Simulation summary

Compound; Symmetry; System; Functional; Remark; Result
bare Ge(100) in the p(2×2) buckled-dimer reconstruction relative to OH-terminated amorphous SiO2 (4.1 groups/nm²); -; initial uptake of SiHCl3 with no inhibitor, p_precursor = 10 Pa; transition-state theory on HSE06-D3(BJ)//r2SCAN+rVV10 (no better than guessing on published processes); "r2SCAN+rVV10 missed its lab check on sticking probabilities; first steps on ideal surfaces, not a film's selectivity; one patch of a glass that a learned potential made; the limits are for a further step that takes 1 s or no time; the slab has a lower form; this approach missed its lab check on selectivity"; "lower limit of log₁₀[r_uptake(bare Ge)/r_uptake(SiO2)] at 500 °C 2.4; lower limit of log₁₀[r_uptake(bare Ge)/r_uptake(SiO2)] at 600 °C 0.9; high end of the range of log10(rate of uptake on adsorbate-free Ge / rate on SiO2) at 500 °C 3.7; high end of the range of log10(rate of uptake on adsorbate-free Ge / rate on SiO2) at 600 °C 3.5"
gas-phase reaction e + AlH(SH) → Al(SH) + H⁺ + 2e; -; -; PBE0-D3(BJ)//ωB97X-D3(BJ); not checked against measurements; 0 K thermochemical limit for the reaction 15.46 eV
cubic Y2O3; Ia-3; interstitial Pt; r2SCAN with HSE06 band edges; "a lower state may be missing; spin-orbit coupling matters here, and is left out; less sure for a partly filled d or f shell; a charge may not be stable; the carriers may be the host's own; the host's gap may be too narrow"; "(-2/-3) CTL above the VBM 5.57 eV; (-2/-3) CTL below the CBM 0.09 eV"
gas-phase reaction Hf(CH3CH2NCH3)4 + SiH3OH → Hf(CH3CH2NCH3)3(OSiH3) + CH3CH2NHCH3; -; "second reactant: a molecular model of a lone silanol, in its smallest model; surface modeled: silica"; r2SCAN-D4//ωB97X-D3(BJ); not checked against measurements; enthalpy change of the reaction at 298 K -106.7 kJ/mol
clean W(110) vs. β-Si3N4(0001) bearing 6.0 OH/nm² and 6.0 NH/nm²; -; "initial uptake of tetrakis(dimethylamido)hafnium after the inhibitor (dimethylamino)trimethylsilane (100 Pa; a layer with a one-molecule gap in each cell wherever it stays), p_precursor = 10 Pa"; transition-state theory on optB88-vdW//r2SCAN+rVV10 (no better than guessing on published processes); "r2SCAN+rVV10 missed its lab check on sticking probabilities; first steps on ideal surfaces, not a film's selectivity; the slab has a lower form; this approach missed its lab check on selectivity; uptake on W(110) may be too high; uptake on hydroxylated Si3N4 is rough"; "log10 of the uptake rate ratio, W(110) versus hydroxyl-terminated Si3N4, 150 °C 0.0; log10 of the uptake rate ratio, W(110) versus hydroxyl-terminated Si3N4, 250 °C 0.0; log10 of the uptake rate ratio, W(110) versus hydroxyl-terminated Si3N4, 350 °C 0.0"
amorphous multicomponent oxide with In, Ga and Zn cations in a mole ratio of 2:1:3; -; "O atom (bonded to 2 In and 1 Zn; to 2 In and 2 Zn without the defect; 3.52 Å from the defect) at interstitial H (charge +1; as a hydroxyl; nearest metals Zn at 2.3 Å, In at 2.3 Å, Zn at 2.4 Å, Ga at 2.7 Å and Zn at 3.0 Å)"; HSE06 on r2SCAN geometries; "such values missed their lab check; a learned potential made the glass"; ¹⁷O quadrupole coupling constant (C_Q) -3.36 MHz
amorphous InGaZnO4 (cooled at 270 K/ps); -; "O atom (bonded to 1 In and 2 Ga; 3.47 Å from the defect) at an O vacancy holding one H (charge +1; as H on metal; the missing O was bonded to 2 In and 1 Ga; nearest metals Ga at 1.9 Å, In at 2.1 Å, In at 2.5 Å, Ga at 3.5 Å and In at 3.5 Å)"; LAK on r2SCAN geometries; "such values missed their lab check; a learned potential made the glass"; ¹⁷O quadrupole coupling constant (C_Q) 5.14 MHz
InAl3P4; P-43m; Ag on Al's site, an ordered alloy; DD-RSH-CAM; -; "nearest-neighbour Ag–P distance, charge state +1 2.46 Å; displacement of Ag from the lattice site in charge state +1 0.11 Å; nearest-neighbour Ag–P distance, charge state 0 2.49 Å; displacement of Ag from the lattice site in charge state 0 0.02 Å; nearest-neighbour Ag–P distance, charge state -1 2.49 Å; displacement of Ag from the lattice site in charge state -1 0.01 Å"
gaseous SiF2Br2; -; name: dibromodifluorosilane; ωB97M-V//ωB97X-D3(BJ); -; "vertical ionization potential 11.35 eV; adiabatic ionization energy 10.93 eV"
Pd on Ir(100) in pseudomorphic registry; -; -; RPBE; "the same calculation in r2SCAN+rVV10 missed its lab check on wetting; this method wrongly makes the bulk metal magnetic"; "energy change per atom on transferring metal from its unstrained bulk to monolayer 1 (negative when it wets) -0.53 eV; layer 2 addition energy per atom, relative to the equilibrium bulk metal -0.02 eV; layer 3 addition energy per atom, relative to the equilibrium bulk metal 0.05 eV; change in surface energy on adding the first monolayer, relative to the bulk metal -1.12 J m⁻²"
La-doped wurtzite Al0.75Sc0.25N with La on 16.7% of cation sites; -; (0001) film, in-plane biaxial strain -1%, a single quasi-random Al28Sc12La8N48 configuration; DFT-PBEsol; the same calculation in r2SCAN+rVV10 missed its lab check; "ε∞,⊥ 6.26; ε∞ parallel to c 6.40"
zirconium interstitial in amorphous Ta2N; -; relaxed from the largest voids, site-averaged; RPBE on r2SCAN geometries; "the same calculation in r2SCAN missed its lab check; a learned potential made the glass; other atoms move most in some hops; the glass settled further at some sites; single hops understate the barrier to diffusion"; "activation energy of the lowest-barrier elementary jump 2.26 eV; saddle-point solution energy of the lowest-barrier hop vs. bulk Zr 1.71 eV"
Nb3Cl7; Cmce, No. 64; -; rev-vdW-DF2; not checked against measurements; "ΔfG at T = 200 °C, harmonic, referenced to Nb(s) + Cl2(g) at p(Cl2) = 1 bar -1.142 eV atom⁻¹; ΔfG at T = 300 °C, harmonic, referenced to Nb(s) + Cl2(g) at p(Cl2) = 1 bar -1.083 eV atom⁻¹; ΔfG at T = 400 °C, harmonic, referenced to Nb(s) + Cl2(g) at p(Cl2) = 1 bar -1.024 eV atom⁻¹"
the gas-phase dissociation SiBr(OMe)2⁺ → SiBr(OMe)⁺ + OCH3; -; -; ωB97M-V//ωB97X-D3(BJ); not checked against measurements; energy of dissociation at 0 K 5.16 eV
Na + Ge system (two neutral atoms in free space); -; most stable electronic state found, E = 0 for the dissociated atoms; scalar-relativistic MP2; not checked against measurements; "pair interaction energy at an interatomic distance of 1.6 Å 5.727 eV; pair interaction energy at an interatomic distance of 1.8 Å 2.339 eV; pair interaction energy at an interatomic distance of 2 Å 0.406 eV; pair interaction energy at an interatomic distance of 2.2 Å -0.634 eV; pair interaction energy at an interatomic distance of 2.4 Å -1.135 eV"
dissociation of adsorbed CH3CH2CH2CH into CH3CH2CH2C* and H* on Si-terminated CoSi2(111); -; -; optB88-vdW//rev-vdW-DF2; not checked against measurements; reaction energy for separately adsorbed reactants and products 0.70 eV
Rh7B3; P63mc, No. 186; r2SCAN-relaxed structure; LAK + Boltzmann transport with a constant mean free path; the same calculation in r2SCAN missed its lab check; "Hall carrier density at 295 K from the absolute value of the average Hall coefficient 5.55 ×10²² cm⁻³; μH/λ at 295 K (mean free path λ in nm) 0.773 cm²/Vs"
gas-phase abstraction Rh(cod)Cp + OH → Rh(cyclo[CH2CH2CHCHCH2CHCHCH])Cp + H2O; -; cod: 1,5-cyclooctadiene; ωB97X-D3(BJ); -; "entropy of the doublet transition state relative to the separated reactants at 298 K and 1 bar -145.0 J/(mol K); ZPVE term in the enthalpy barrier for the doublet channel with respect to infinitely separated reactants -4.7 kJ/mol"
GaN; -; B_Ga center, charge 0, C3v symmetry, local vibrational mode: the 2nd highest of 4, degenerate; PBEsol at r2SCAN's lattice; may lie within the host's longitudinal optical band; wave number within the harmonic approximation 741 1/cm
amorphous Al2O3 surface bearing 7.2 OH groups per nm²; -; "reaction O-H* + AlMe3 → O-AlMe2* + CH4 (AlMe3 = trimethylaluminium) at a full inhibitor layer of aniline (bound by aniline + OH* → C6H6N* + H2O; 4.5 per nm²), less one molecule per cell,, cell footprint 1.11 nm², gas pressure set to 10 Pa"; transition-state theory on optB88-vdW//r2SCAN+rVV10; "not checked against measurements; one patch of a glass that a learned potential made; the slab has a lower form; with estimated vibrations"; "base-10 logarithm of the per-site net rate in s⁻¹ at 150 °C, assuming no competing reactions -2.0; base-10 logarithm of the per-site net rate in s⁻¹ at 250 °C, assuming no competing reactions -1.9; base-10 logarithm of the per-site net rate in s⁻¹ at 350 °C, assuming no competing reactions -2.0"
aqueous-phase scission of the silicon–nitrogen bond in Si(NH2)3-NHCH3 (a molecular model for SiCN) by the OH⁻ ion; -; 1 M etchant, 3 more waters treated explicitly, associative channel; DLPNO-CCSD(T)/CBS//B3LYP-D4 plus ωB97M-V/SMD solvation; this method missed its lab check; "ΔG(separated reactants → reactant complex) at 25 °C 26.8 kJ/mol; ΔG‡(TS1) vs. separated reactants (Si–O formation, 25 °C) 80.0 kJ/mol; free-energy difference at 25 °C (first intermediate, an adduct, minus separated reactants) 44.2 kJ/mol; free energy of intermediate 2 (an adduct) with respect to the isolated reactants at 25 °C 26.8 kJ/mol; Gibbs free energy of the product complex relative to the separated reactants at 25 °C -29.2 kJ/mol"
gaseous Mo(PhEt)2; -; PhEt: ethylbenzene; PBE0-D3(BJ); -; "dipole moment μ 0.44 D; HOMO level -4.02 eV; calculated H-L gap 3.52 eV; zero-point correction 830.8 kJ/mol; standard molar entropy at 298 K 514 J/(mol K); harmonic IR peak position of the most intense band 384 1/cm"
H/Ru(0001) (1 ML, fcc hollow); -; N atom (bonded to H, C and N) of intact adsorbed 1,2,4-triazole, surface coverage 0.99 nm⁻²; r2SCAN+rVV10; -; "N-H bond distance 1.02 Å; N-C bond distance 1.34 Å; d(N–N) 1.35 Å; vertical distance above the highest heavy atom of the adsorbate-free surface 3.2 Å"
amorphous HfO2 surface bearing 6.7 OH groups per nm²; -; "reaction O-H* + Hf(NEtMe)4 → O-Hf(NEtMe)3* + HNEtMe (Hf(NEtMe)4 = tetrakis(ethylmethylamido)hafnium) at a full inhibitor layer of acetic acid (bound by AcOH + OH* → C2H3O2* + H2O; 6.7 per nm²), less one molecule per cell,, cell footprint 1.19 nm², gas pressure set to 10 Pa"; transition-state theory on ωB97M-V//r2SCAN+rVV10; "not checked against measurements; a surface atom is drawn up, over an unknown barrier; crowded by its periodic images; from a constrained structure, not a true saddle; one patch of a glass that a learned potential made; the true top may be higher; with estimated vibrations"; log k (base 10, k in s⁻¹) for the surface reaction from the adsorbed state at 250 °C 3.0
Si-Si bond oxidation by peracetic acid in water (Si cluster model SiH(SiH3)2-SiH3); -; extra explicit H2O: 3, etchant: 1 mol/L, mechanism: one-step oxidation; PBE0-D3(BJ)/SMD//B3LYP-D4; "this method missed its lab check; the change with temperature is unreliable"; log10 of the Eyring rate constant per bond (s⁻¹) at 80 °C and 1 M etchant -2.7
O vacancy with added H near the interface of nitrided SiO2 on the polar faces of 4H-SiC; -; 0.9 Å into the amorphous SiO2 from interface 1, the Si face, (0001), of 4H-SiC against nitrided SiO2; DFT-HSE06; "one site in one model; shallow levels aren't counted; probably a metastable form"; "lowest-formation-energy charge state with the Fermi level at the valence band edge of 4H-SiC 3 e; stable charge state for EF at the 4H-SiC conduction band minimum -1 e"
extra H atom at an interstitial site near the amorphous HfO2/amorphous In3GaZn2O8 interface; -; distance to interface 1 = 0.2 Å, in a-HfO2, CN(O) = 1 at q = +1, CN(In) = 1 and CN(Zn) = 1 at q = -1; DFT-r2SCAN; "one site in one model; one charge is only metastable; the same calculation in HSE06 missed its lab check"; ε(+1/-1) − E_VBM, a-In3GaZn2O8 1.97 eV
amorphous In-Ga-Zn oxide (In:Ga:Zn = 1:1:4); -; "14 O atoms (those within 4 Å of the defect) at an O vacancy holding one H (charge -1; as H on metal; the missing O was bonded to 1 In and 3 Zn; nearest metals Zn at 1.6 Å, Zn at 1.8 Å, In at 2.0 Å, Zn at 2.1 Å and Zn at 3.5 Å)"; DFT-r2SCAN; "not checked against measurements; a learned potential made the glass; it may ionize in a larger cell; metals trap two of the electrons, and in HSE06 such forms are almost never as stable as charge +1; without the cell's charged background, about 0.2 eV higher per unit of positive charge"; mean O 1s binding energy shift in the initial-state approximation, relative to the same atoms without the defect 0.01 eV
Cl-terminated Si(110); -; "reaction H2(g) + Cl* → H* + HCl(g) (exchange with a surface group; the two bonds swap partners) at a surface Si atom, 1.25 nm² simulation cell"; transition-state theory on ωB97M-V//r2SCAN+rVV10 with a CCSD(T) cluster correction; "not checked against measurements; a higher saddle may lie on the way; includes the strain of a crowded layer"; "log10 r (r in s⁻¹ per free site), from the gas phase at 1 Torr and 400 °C -12.0; log10 r (r in s⁻¹ per free site), from the gas phase at 1 Torr and 600 °C -8.3; log10 r (r in s⁻¹ per free site), from the gas phase at 1 Torr and 800 °C -6.0; log10 r (r in s⁻¹ per free site), from the gas phase at 1 Torr and 1000 °C -4.4"
PtAl; P213, No. 198; freestanding (111) thin film (t = 0.84 nm), asymmetric slab of 12 atomic layers, Pt-terminated top surface cut 0.87 Å above the next Al layer, T = 300 K, transport along [10-1]; PBEsol + non-self-consistent spin-orbit coupling on rescaled r2SCAN geometries; not checked against measurements; "conductance per unit width in the ballistic limit (Fermi energy shifted by -0.2 eV) 3.54 G₀/nm; conductance per unit width in the ballistic limit (Fermi energy shifted by -0.1 eV) 3.11 G₀/nm; conductance per unit width in the ballistic limit (Fermi energy shifted by +0.1 eV) 2.21 G₀/nm; conductance per unit width in the ballistic limit (Fermi energy shifted by +0.2 eV) 2.24 G₀/nm"
gaseous BCl2(NH2); -; name: aminodichloroborane; ωB97M-V without VV10//ωB97X-D3(BJ); not checked against measurements; mean static electronic polarisability 7.66 Å^3
SiH2Cl2 adsorbed on Si-terminated NiSi2(111); -; -; rev-vdW-DF2; this method missed its lab check on binding energies; "ΔG_ads (harmonic approximation, 200 °C, 10 Pa) 0.80 eV; ΔG_ads (harmonic approximation, 300 °C, 10 Pa) 1.03 eV; ΔG_ads (harmonic approximation, 400 °C, 10 Pa) 1.25 eV"